DFT results

4H-carborundum, Cd_Si, 4H polytype, hexagonal silicon site, q = +1, 3 unpaired spins, without phonon-carrier scattering, defect density 1e20 cm⁻³, orientation-averaged by r2SCAN + T-matrix and Boltzmann transport (remark: this method missed its lab check on dopants that give free carriers; the defect's scattering is probably a little low; leaves out scattering by the defect's spin or reorientation) → phonon thermal conductivity at 300 K with defect-induced force-constant changes but no mass difference 227 W m⁻¹ K⁻¹